Q: What does r²SCAN give for ordered Sr1.5Ca7.5BiTe8 [P1] (dopants far apart)?
A: The shortest Bi–Bi distance is 7.821 Å.

Q: What does r2SCAN+D3(BJ) give for niobium bismuth sulfide (Nb9Bi2S16) [Cm] (near configuration)?
A: The shortest Bi–Bi distance is 3.132 Å.

Q: What does r²SCAN give for Pt14BiSi20 [P1] (close pair)?
A: The shortest Bi–Bi distance is 3.438 Å.